formula  method  Ev(BaO2) - Ev(SrMg2N2) [eV]  Ec(BaO2) - Ec(SrMg2N2) [eV]
I4/mmm BaO2(110) on P-3m1 SrMg2N2(10-11)  r2SCAN+rVV10 with HSE06 band edges  -1.99  -1.08